[DFT-r2SCAN] Pt [Fm-3m], (311) surface, 15.4 Å slab, relaxed in the 1×1 cell, cut between atomic planes 1.19 Å apart, for the Pt atom 2.24 Å below the outermost atom (remark: a lower, probably false magnetic state was set aside): outward displacement from the bulk site = -0.05 Å, lateral displacement from the bulk site = 0.01 Å, Bader charge = 0.02 e, shortest Pt-Pt distance = 2.707 Å
[DFT-r2SCAN] Pb [Fm-3m], (110) surface, 15.9 Å slab, relaxed in the 1×1 cell, cut between atomic planes 1.77 Å apart, for the Pb atom 1.43 Å below the outermost atom: outward displacement from the bulk site = 0.01 Å, lateral displacement from the bulk site = 0.00 Å, Bader charge = -0.03 e, shortest Pb-Pb distance = 3.376 Å